Substitutional Sn on the Ga site (Sn_Ga) (9-fold site) in cubic Ga12Gd4Pd [Im-3m] (1 in 24) was studied in BEEF-vdW (remark: doubtful), where its spin polarisation near the Fermi level equals -43.99 % and its total spin moment m_s of the cell equals 55.15 Bohr magnetons.
Pt substituting for Pd in PdNi4Cu3 [P2/c] (1 in 4) was studied in r2SCAN (remark: doubtful: the average over energy may be far from the value at the Fermi level itself, and can even change the other way), where its spin polarisation near the Fermi level equals -61.72 %.
Within PBEsol, a (101)-cut slab of Al4Cr (about 12 Å thick ({215} on the underlying tetragonal axes), with In for the outermost Al) (remark: doubtful) is found to have a spin polarisation near the Fermi level of -7.73 %.
Within PBEsol, substitutional Fe on the Cr site (Fe_Cr) in orthorhombic B6CaCr2 [Immm] (1 in 6) is found to have a spin polarisation near the Fermi level of -0.06 %, a total spin moment m_s of the cell of 0.240 Bohr magnetons and a largest on-site spin moment of 0.146 Bohr magnetons.
rhombohedral AlCoCu5(11-20) surface [R3m] (5.1 Å film) was studied in r2SCAN, where its spin polarisation near the Fermi level equals -21.30 % and its largest on-site spin moment equals 2.093 Bohr magnetons.
The (10-10) surface of Mg2FeGa3 [P63/mmc] (13.5 Å film) was studied in HSE06 (remark: doubtful), where its spin polarisation near the Fermi level equals -0.31 %.
Within PBEsol, orthorhombic Ba2CoO8Sr2Ti [Amm2] is found to have a spin polarisation near the Fermi level of -66.66 %, a largest on-site spin moment of 0.670 Bohr magnetons and an excess enthalpy over a mechanical mixture of Cmmm Sr4TiCoO8 and Cmmm Ba4TiCoO8 of 14.30 meV atom⁻¹.
Within r2SCAN+rVV10, tetragonal Al5CoCu2Ni2(110) surface [P4mm] (8.2 Å film) (remark: doubtful) is found to have a spin polarisation near the Fermi level of 1.94 %.
tetragonal MnNi2(001) surface [I41/amd] (10.8 Å film) was studied in r2SCAN (remark: doubtful), where its spin polarisation near the Fermi level equals -62.91 %.
Within r2SCAN, tetragonal Ag2Ir2Ni5Pt7 [I-42m] is found to have a spin polarisation near the Fermi level of -32.11 %.
Substitutional Si on the Ge site (Si_Ge) in rhombohedral Al4GdGe2Ni [R-3m] (1 in 8) was studied in HSE06 (remark: doubtful), where its spin polarisation near the Fermi level equals 5.38 %.
tetragonal FePt2Zn(110) surface [P4/mmm] (7.8 Å film) was studied in WC (remark: doubtful), where its spin polarisation near the Fermi level equals -55.06 %.